Task: estimate the r2SCAN+rVV10 result for tricarbonyl(1,3-cyclohexadiene)ruthenium adsorbed on bare Mo(110) (1.12 nm² cell).
Answer: nearest-neighbor distance from the molecule's Ru to surface Mo 2.74 Å